Calculations on Ti4N3 [Cmmm] (-2.25% uniaxial strain along [010], other dimensions held) with HSEsol yield a N(E) within ~0.2 eV of EF of 0.361 states/eV per atom, a strain energy per atom of 8.087 meV per atom and a σ_uniaxial (tensile > 0) of -11.44 GPa.

Calculations on Ta2NbMo3C3 [P3m1] with r2SCAN+D3(BJ)-ATM yield a N(E) within ~0.2 eV of EF of 0.344 states/eV per atom.

Calculations on Hf2As [I4/mmm, #139] with DFT (PBEsol) yield a N(E) within ~0.2 eV of EF of 0.675 states/eV per atom, a mean carrier speed at the Fermi energy of 4.007 10⁵ m/s, a GH of 63.11 GPa, a polycrystalline Young's modulus (Hill) of 163.3 GPa, a C11 of 225.5 GPa and a C12 of 101.1 GPa.

Calculations on rhombohedral nickel carbide ((0001) in-plane biaxial strain of +1.2%) with DFT (PBEsol) yield a N(E) within ~0.2 eV of EF of 0.649 states/eV per atom, a strain energy per atom of 2.441 meV per atom and an avg. in-plane stress (+ = tension) of 3.425 GPa.